{"compound": "InBNSb", "space_group": "R3m, rhombohedral", "system": "uniaxial [11-20] strain of -0.75%", "method": "DFT-PBEsol", "mean transverse strain [%]": 0.179}
{"compound": "HfGeSi4N8", "space_group": "R3m, rhombohedral", "system": "(10-10) plane strained biaxially by -2%", "method": "PET-OMAD-S (machine-learned potential)", "volume [Å³ per atom]": 9.2}
{"compound": "W6Mo", "space_group": "R-3, rhombohedral", "system": "biaxially strained by +4.5% in the (0001) plane, cell otherwise fixed", "method": "DFT-r2SCAN", "energy relative to the unstrained cell [meV/atom]": 129.7, "mean in-plane stress, positive in tension [GPa]": 26.26}
{"compound": "δ-VN", "method": "DFT-r2SCAN", "density of states within about 0.2 eV of the Fermi level [states/eV per atom]": 0.815, "mean Fermi velocity [10⁵ m/s]": 4.417}
{"compound": "ScInGa2O6", "space_group": "R3, rhombohedral", "system": "(0001) plane strained biaxially by -1.5%", "method": "DFT-r2SCAN", "lattice constant a [Å]": 5.147, "lattice constant c [Å]": 13.99, "density [g/cm³]": 6.133, "mean distance to the nearest neighbour [Å]": 1.960, "shortest distance from In to its first shell of neighbours [Å]": 2.097, "longest distance from In to its first shell of neighbours [Å]": 2.241}
{"compound": "LaSbO4", "space_group": "Cmc21, orthorhombic", "method": "SevenNet-0 (machine-learned potential)", "shear modulus (Hill average) [GPa]": 60.50, "Young's modulus (Hill average) [GPa]": 156.2, "Poisson's ratio (Hill average)": 0.291, "longitudinal speed of sound in a polycrystal [km/s]": 5.670, "transverse speed of sound in a polycrystal [km/s]": 3.077, "elastic Debye temperature [K]": 423.5}
{"compound": "2H-SiC", "system": "biaxially strained by +2.4% in the (10-10) plane, cell otherwise fixed", "method": "MEAM (force field)", "lowest optical phonon at the zone centre (negative if imaginary) [cm⁻¹]": 269.7}
{"compound": "TiHfCN", "space_group": "R3m", "system": "+3% uniaxial strain along [0001], other dimensions held", "method": "DFT-PBE", "density of states within about 0.2 eV of the Fermi level [states/eV per atom]": 0.323, "mean Fermi velocity [10⁵ m/s]": 6.277, "energy relative to the unstrained cell [meV/atom]": 14.53, "uniaxial stress, positive in tension [GPa]": 13.71}
{"compound": "PbZn4S5", "space_group": "I-4m2, tetragonal", "method": "DFT (LDA)", "hole mass (harmonic mean over directions) [m_e]": 0.354}
{"compound": "CrTiNbN3", "space_group": "P3m1", "system": "-3% biaxial strain in the (0001) plane", "method": "optB88-vdW", "net moment [μB per atom]": 0.37}
{"compound": "alpha-quartz-type CO2", "method": "DFT-r2SCAN", "energy relative to the P6422 structure [meV/atom]": -171.4}
{"compound": "WMoO6", "space_group": "Cmcm", "system": "-3% biaxial strain in the (001) plane", "method": "DFT-PBEsol", "remark": "doubtful", "mean distance to the nearest neighbour [Å]": 1.792, "shortest distance from Mo to its first shell of neighbours [Å]": 1.713}
{"compound": "AlIn3AsSb3", "space_group": "R3m, rhombohedral", "method": "DFT (LDA)", "remark": "doubtful: the gap is so narrow that the bands may be crossed or inverted", "theoretical band gap [eV]": 0.12}
{"compound": "Ga3InO6", "space_group": "Cm, monoclinic", "method": "DFT-PBE", "shortest distance from In to its first shell of neighbours [Å]": 2.119, "longest distance from In to its first shell of neighbours [Å]": 2.216}
{"compound": "Ge3Si3N8", "space_group": "R3, rhombohedral", "system": "biaxially strained by +2% in the (10-10) plane, cell otherwise fixed", "method": "DFT-PBEsol", "mean distance to the nearest neighbour [Å]": 1.784, "shortest distance from N to its first shell of neighbours [Å]": 1.751, "longest distance from N to its first shell of neighbours [Å]": 1.890}
{"compound": "Hf2GaAl", "space_group": "Cmmm, orthorhombic", "method": "DFT-PBE", "bulk modulus [GPa]": 111}
{"compound": "La2Ag3Au3Al4", "space_group": "Amm2, orthorhombic", "method": "MACE-MPA-0 (machine-learned potential)", "energy of formation [eV per atom]": -0.52}
{"compound": "HfZrTi2O8", "space_group": "C222, orthorhombic", "system": "(001) plane strained biaxially by +1.5%", "method": "DFT-PBE", "energy relative to the unstrained cell [meV/atom]": 3.288, "mean in-plane stress, positive in tension [GPa]": 2.852}
{"compound": "Fe2CoNi", "space_group": "Pmma, orthorhombic", "system": "(010) plane strained biaxially by +2%", "method": "DFT-PBEsol", "longest distance from Fe to its first shell of neighbours [Å]": 2.541, "strain normal to the (010) plane [%]": -2.729}
{"compound": "Sc5InN6", "space_group": "Cmmm", "system": "+1% biaxial strain in the (100) plane", "method": "DFT-r2SCAN", "remark": "doubtful", "hole mass (harmonic mean over directions) [m_e]": 0.519}
{"compound": "LaYAl2Se6", "space_group": "R32", "method": "DFT-PBEsol", "hole mass (harmonic mean over directions) [m_e]": 0.288}
{"compound": "TiNiSi-type MnCoSi", "system": "+3% [010]/[100] shear strain", "method": "DFT-PBE", "mean distance to the nearest neighbour [Å]": 2.329, "shortest distance from Mn to its first shell of neighbours [Å]": 2.480, "longest distance from Mn to its first shell of neighbours [Å]": 2.769}
{"compound": "InGa3Se4", "space_group": "P3m1, trigonal", "system": "(0001) plane strained biaxially by +2%", "method": "r²SCAN+rVV10", "volume [Å³ per atom]": 26.3}
{"compound": "Ba2PbSnO6", "space_group": "P4/mmm, tetragonal", "method": "DFT-PBEsol", "energy of formation [eV per atom]": -2.03}